DFT results

formula	theory	remark	result
the gas-phase addition MoOCl4 + BCl3 → Mo(BCl2O)Cl5	PBE0-D3(BJ)//ωB97X-D3(BJ)	not checked against measurements	heat of reaction ΔH at 298 K 21.8 kJ mol⁻¹
the gas-phase reaction Y(OMe)3 + NH3 → Y(NH2)(OMe)2 + MeOH	r²SCAN-D4//PBE0-D3(BJ)	not checked against measurements	heat of reaction at 298 K (ΔH, negative if exothermic) 80.6 kJ mol⁻¹
gas-phase addition reaction of MoO₂I₂ with HI giving MoO(OH)I₃	r²SCAN-D4//ωB97X-D3(BJ)	not checked against measurements	heat of reaction ΔH at 298 K 1.6 kJ mol⁻¹
gas-phase reaction Nb((CH3)3CN)(N(CH3)2)3 → Nb(N(CH3)2)3 + (CH3)3CN	CCSD(T)//PBE0-D3(BJ)	not checked against measurements; a species has a lower, rearranged form	ΔH_rxn at 298 K 569.9 kJ mol⁻¹
gas-phase reaction IrF5 + NH3 → IrF4(NH2) + HF	PBE0-D3(BJ)	not checked against measurements; a ground state's spin is unsure	heat of reaction at 298 K (ΔH, negative if exothermic) -127.2 kJ mol⁻¹; entropy change of the reaction at 298 K and 1 bar -28 J/(mol K)
gas-phase reaction MoEt6 + NH3 → MoEt5(NH2) + C2H6	PBE0-D3(BJ)	not checked against measurements	heat of reaction at 298 K (ΔH, negative if exothermic) -93.1 kJ mol⁻¹; entropy change of the reaction at 298 K and 1 bar -17 J/(mol K)
bimolecular gas-phase abstraction step SiCl₃ + TaCl₅ → SiCl₄ + TaCl₄	r²SCAN-D4//ωB97X-D3(BJ)	the same calculation in ωB97M-V missed its lab check on transition metals' reaction enthalpies; strong spin-orbit coupling is left out	heat of reaction ΔH at 298 K -79.0 kJ mol⁻¹
gas-phase reaction B(OEt)3 + H2S → B(OEt)2(SH) + EtOH	ωB97M(2)//PBE0-D3(BJ)	not checked against measurements	heat of reaction at 298 K (ΔH, negative if exothermic) 69.4 kJ mol⁻¹
the gas-phase reaction Ga(iBu)Cl2 → GaHCl2 + Me2C=CH2	PBE0-D3(BJ)	not checked against measurements	heat of reaction at 298 K (ΔH, negative if exothermic) 118.8 kJ mol⁻¹; entropy change of the reaction at 298 K and 1 bar 166 J/(mol K)
gas-phase reaction AlMeCl2 + H2O → AlCl2(OH) + CH4	ωB97M(2)//PBE0-D3(BJ)	not checked against measurements	heat of reaction at 298 K (ΔH, negative if exothermic) -122.7 kJ mol⁻¹
gas-phase reaction Al(N(CH3)2)3 → AlH(N(CH3)2)2 + CH3NCH2	rev-vdW-DF2//PBE0-D3(BJ)	not checked against measurements	ΔH_rxn at 298 K 153.8 kJ mol⁻¹
gas-phase reaction SnH2 → Sn + H2	ωB97M(2)//PBE0-D3(BJ)	not checked against measurements; spin-orbit coupling is treated only roughly	heat of reaction at 298 K (ΔH, negative if exothermic) 57.4 kJ mol⁻¹